Cu2O(100) with bridging OH at an areal density of 5.6/nm², standing in for copper's native oxide, reaction C4H12NSi* + H2O → C4H13NOSi + H* at a full inhibitor layer of bis(dimethylamino)dimethylsilane (bound by SiMe2(NMe2)2 + H* → SiC4H12N* + C2H7N; 1.4 per nm²), lateral cell area: 1.43 nm²; r²SCAN+rVV10; atoms-in-molecules (AIM) charge of the reacting Si atom at the transition state 3.09 e; atoms-in-molecules (AIM) charge of the reacting H atom at the transition state 0.62 e
CH2NCH adsorbed on Al-terminated θ-CuAl2(001); RPBE//rev-vdW-DF2 (remark: the same calculation in rev-vdW-DF2 missed its lab check); ΔE_f (vs. CH4(g), NH3(g), H2(g)) 2.86 eV
interstitial Ni in amorphous CaMgSi2O6, charge state q = +1, electron chemical potential at midgap, average over the cells' most stable sites; DD-PBE0 on r²SCAN geometries (remark: not checked against measurements; a learned potential made the glass); solution energy with a gas-phase Ni atom as reference -2.98 eV
Zr-site Cr in free-standing 1T-ZrS2 single layer; r²SCAN+rVV10; stable defect charge q (E_F = midgap) -1 e
a-In-Ga-O (cation ratio In:Ga = 1:1), O atom (bonded to 2 In and 1 Ga; 3.46 Å from the defect) at interstitial H (charge -1; as a hydroxyl; nearest metals Ga at 2.4 Å, In at 2.6 Å, Ga at 2.9 Å, Ga at 3.0 Å and Ga at 3.1 Å); HSE06 on r²SCAN geometries (remark: such values missed their lab check; a learned potential made the glass; metals trap two of the electrons, and in HSE06 such forms are almost never as stable as charge +1; includes a lasting rearrangement of the glass); ¹⁷O QCC (C_Q) 2.80 MHz
cyclic adsorbate cyclo[CH2CH2CH2CH2CH2CH] on a Pt(111) slab; RPBE//rev-vdW-DF2 (remark: the same calculation in rev-vdW-DF2 missed its lab check); ΔE_form (ref. CH4(g) and H2(g)) 5.62 eV
gas-phase dissociative electron attachment e⁻ + Zr(OMe)4 → Zr(OMe)3 + OCH3⁻; B2GP-PLYP-D3(BJ)//ωB97X-D3(BJ) (remark: not checked against measurements); minimum energy thermochemically required for the reaction at 0 K 3.42 eV
amorphous In2O3, In atom (bonded to 6 O at 2.11 to 2.31 Å) (the highest in coupling of 3 such), defect-free quenched configuration #3; DFT-r2SCAN (remark: such values missed their lab check, which had only other elements; a learned potential made the glass); indium-115 quadrupolar coupling C_Q 203 MHz; asymmetry parameter η of the electric field gradient tensor 0.33
Σ5 (310)[001] symmetric tilt GB in CsCl-type NiAl with Si on Al sites, solute coverage 1.29 atoms/nm²; r²SCAN + Landauer transport (remark: this method missed its lab check on pure metals' clean boundaries; may not be converged); increase in resistance-area product over the clean boundary 0.057 fΩ m²; area-specific resistance 0.632 fΩ m²; average probability of electron reflection 38.7 %; Landauer conductance per unit area 0.6129 ×10¹⁵ S/m²
Si(110), with one H on each top Si atom, etch step (*Si)(*SiH)SiCl2 + Cl2(g) → (*SiH)SiCl3 + *SiCl (Cl2 breaking the Si-Si back bond; once the site has reacted with 1 HCl), 1.25 nm² cell; r²SCAN+rVV10; length of the new Si-Cl bond in the product (shorter of two) 2.04 Å; length of the new Si-Cl bond in the product (longer of two) 2.09 Å
ZnInGaO4 in R3m, La on Zn's site, ordered model, charge +1, no free-carrier scattering, 1e20 defects/cm³, averaged over directions; HSE06 (partly with r²SCAN force constants) + T-matrix and Boltzmann transport (remark: the same calculation in r2SCAN missed its lab check on dopants that give free carriers; the defect's scattering is probably a little low; the real, disordered material conducts heat much less well); lattice thermal conductivity κ_L at 200 K 22.7 W/(m K); lattice thermal conductivity κ_L at 400 K 11.7 W/(m K); lattice thermal conductivity κ_L at 600 K 8.10 W/(m K)
decomposition of the SiN adsorbate to N and Si adatoms on aluminum-terminated Al3Ti(110); optB88-vdW//rev-vdW-DF2 (remark: not checked against measurements); reaction energy for separately adsorbed reactants and products 0.03 eV